Calculated properties

compound & symmetry & case & theory & result \\
\hline
WFe$_{4}$Zn & F-43m & Mn$_\text{Fe}$, 1 out of 16 & r²SCAN & length of lattice vector a 6.681 Å; doped-site bond distance d$_{avg}$, averaged over the 6 nearest neighbours 2.374 Å; relative change in volume per atom -0.499 % \\
cubic TiAl$_{3}$ & - & Cd$_\text{Ti}$, 25% Cd substitution & r²SCAN & length of lattice vector a 4.012 Å; doped-site bond distance d$_{avg}$, averaged over the 12 nearest neighbours 2.875 Å; relative change in volume per atom 4.274 % \\